Calculated properties

* t-zirconium dioxide, vanadium incorporated on the Zr sublattice, chemical potentials referenced to the elemental phases: r2SCAN with HSE06 band edges (remark: not checked against measurements) formation energy (EF = Eg/2) 3.76 eV, thermodynamically stable charge state at EF = E_VBM + Eg/2 1 e
* α-TeO2 (space group P41212), interstitial H, with the pure elements as reservoirs: r2SCAN with HSE06 band edges (remark: not checked against measurements) formation energy (EF = Eg/2) -0.26 eV, thermodynamically stable charge state at EF = E_VBM + Eg/2 1 e
* cubic dysprosia, point defect B_O, chemical potentials referenced to the elemental phases: r2SCAN with HSE06 band edges (remark: the guest's 4f shell is frozen; not checked against measurements) formation energy (EF = Eg/2) 5.73 eV, thermodynamically stable charge state at EF = E_VBM + Eg/2 3 e
* silicon, point defect Cd_Si, chemical potentials referenced to the elemental phases: HSE06 (remark: not checked against measurements) formation energy (EF = Eg/2) 2.83 eV, thermodynamically stable charge state at EF = E_VBM + Eg/2 -1 e, E_form at the VBM (q = +1) 2.70 eV, E_form at the VBM (q = 0) 2.90 eV, E_form at the VBM (q = -1) 3.40 eV, E_form at the VBM (q = -2) 4.35 eV
* cubic SrTiO3 (space group Pm-3m), Na on Sr's site, with the pure elements as reservoirs: HSE06 (remark: not checked against measurements) formation energy (EF = Eg/2) 3.77 eV, thermodynamically stable charge state at EF = E_VBM + Eg/2 -1 e, E_form at the VBM (q = +1) 4.18 eV, E_form at the VBM (q = -1) 5.43 eV
* indium gallium zinc oxide (space group R3m), point defect P_Ga, chemical potentials referenced to the elemental phases: r2SCAN with HSE06 band edges (remark: not checked against measurements) formation energy (EF = Eg/2) -0.62 eV, thermodynamically stable charge state at EF = E_VBM + Eg/2 2 e
* ordered In0.75Al0.25As (space group P-43m), point defect Cl_As, ordered compound, μi set to the pure elements: r2SCAN+rVV10 with HSE06 band edges (remark: not checked against measurements) formation energy (EF = Eg/2) -0.39 eV, thermodynamically stable charge state at EF = E_VBM + Eg/2 2 e
* cubic scandia, point defect C_Sc, 24d Wyckoff site, 6-fold oxygen coordination, average distance 2.12 Å, chemical potentials equal to those of the pure elements: HSE06 (remark: a hybrid suits this metal reservoir poorly; not checked against measurements) formation energy (EF = Eg/2) 8.71 eV, thermodynamically stable charge state at EF = E_VBM + Eg/2 1 e, E_form at the VBM (q = +1) 5.85 eV, E_form at the VBM (q = -1) 13.65 eV